* In2CaGe in Fm-3m: PET-OMAD-S (machine-learned potential) enthalpy of formation -0.14 eV atom⁻¹
* tetragonal TaAgCu in P4/nmm: PET-OMat-S (machine-learned potential) elastic tensor component C$_{11}$ 210.8 GPa, elastic tensor component C$_{12}$ 108.8 GPa, elastic tensor component C$_{13}$ 106.1 GPa, elastic tensor component C$_{33}$ 164.6 GPa, elastic tensor component C$_{44}$ 48.72 GPa
* tetragonal MnVRh$_{2}$ in P4/mmm: PBEsol (remark: not the ground state) density of states within about 0.4 eV of the Fermi energy 1.212 states/eV per atom, spin polarization near the Fermi level 8.38 %, highest spin moment of any atom 3.104 μ_B
* orthorhombic Al$_{4}$Co in Cmmm: PBEsol volume per atom 14.6 Å³/atom